First-principles data

formula; system; functional; remark; E(slab with both reactants co-adsorbed) − E(slab) − ΣE(isolated molecules) [eV]
α-quartz SiO2(0001) with 9.7 geminal silanols per nm²; etch step (*O)2SiCl2 + HCl(g) + H2O(g) → (*O)SiCl3 + *OH + H2O(g) (HCl breaking the Si-O back bond, with H2O as the proton's relay), 1.44 nm² cell; RPBE//r²SCAN+rVV10; "not checked against measurements; a proton is already shared or passed in the adsorbed state"; -0.35